niobium molybdenum arsenide (NbMoAs2) [P21/m, No. 11], (010)-oriented surface, 6.9-Å-thick slab
functional: DFT-PBE
work function Φ: 4.3 eV

nickel silicide (NiSi2) [P-3m1, No. 164], (0001)-oriented surface, 21.2-Å-thick slab
functional: DFT-PBE
work function Φ: 5.5 eV
experiment: NiSi2 (Fm-3m): work function 5.03 eV

C49-TiSi2(001), 5.3-Å-thick slab
functional: DFT-PBE
work function Φ: 4.5 eV
experiment: TiSi2 (Fddd): work function 3.95 eV

ZrVSe2Te2 [Pm, No. 6], isolated sheet, 1-layer
functional: DFT (LDA)
remark: doubtful
work function Φ: 5.1 eV